Compound; Space group; Case; Functional; Result
Al₃WTa₂; R3̄m; on the lattice of Hf2WAl3; r²SCAN; "electronic density of states near the Fermi level (within about 0.2 eV) 0.613 states/eV per atom; direction-averaged Drude plasma frequency 3.857 eV; basal-plane Drude plasma energy ħω_p 3.889 eV; free-carrier plasma energy in the c direction 3.791 eV; ρ0λ averaged over transport directions 13.88 10⁻¹⁶ Ω m²; in-plane ρ0 × λ (⊥ c) 13.82 10⁻¹⁶ Ω m²"
CuAgTi; I4mm; -; WC; "electronic density of states near the Fermi level (within about 0.2 eV) 0.608 states/eV per atom; average Fermi velocity 2.383 10⁵ m/s; spin polarisation in the vicinity of the Fermi level 2.07 %; max. atomic spin moment ms 0.343 Bohr magnetons"
NbFeNiSi2; I-4m2; -; r2SCAN+rVV10; electronic density of states near the Fermi level (within about 0.2 eV) 0.518 states/eV per atom
ZnLi₃; I4/mmm; -; WC; "electronic density of states near the Fermi level (within about 0.2 eV) 0.397 states/eV per atom; average Fermi velocity 8.222 10⁵ m/s"